Simulation summary

[r2SCAN+rVV10] BeSrSi2S6 (I4/mcm): cell volume per atom = 22.5 Å³/atom
[PBEsol] VSeS (Imma): bulk modulus = 71 GPa
[r2SCAN+rVV10] MgCdHfTe4 (magnesium cadmium hafnium telluride) (I-4): ρ_calc = 5.55 g/cc, energy relative to competing phases = 190 meV atom⁻¹, cohesive energy per atom = 3.51 eV/atom
[r²SCAN] CoRh3 (P63/mmc): cell volume per atom = 13.2 Å³/atom
[HSE06] Zn5In4Ga4S17 (zinc indium gallium sulfide) (I-4): calculated E_gap = 2.90 eV
[r²SCAN] intermetallic Ti2TcFe (P4/mmm), (0 0 1) slab: E_surf = 2.32 J/m²
[r²SCAN] Ba3Y2MoO9 (Immm), (103) surface: E_surf = 0.93 J/m²
[r²SCAN] BaAg2SiO4 (I222), (010) surface (remark: with the H2O split): energy of adsorption of H2O = -0.94 eV